First-principles data

compound & space group & case & theory & remark & result \\
\hline
monoclinic Mg1 O4 Sr1 & #5 & +1.5% isotropic strain within the (100) plane & mBJ & - & directionally averaged hole effective mass (harmonic mean) 2.342 m0; median optical transition energy E$_{med}$ 11.97 eV \\
tetragonal As2 Mg4 P1 Rb1 & #123 & - & HSE06 & doubtful & average electron effective mass 0.37 m0 \\
trigonal Pt3 S3 Se7 Ti2 & #156 & - & r²SCAN+D3(BJ) & - & volume per atom 20.9 Å3/atom \\
trigonal Ca2 O3 Zn1 & #164 & - & vdW-DF-C09 & - & modulus of rigidity (Hill average) 50.32 GPa; E$_{Hill}$ 133.7 GPa; elastic stiffness coefficient c$_{11}$ 202.5 GPa; elastic stiffness coefficient c$_{12}$ 108.3 GPa; elastic stiffness coefficient c$_{13}$ 78.09 GPa \\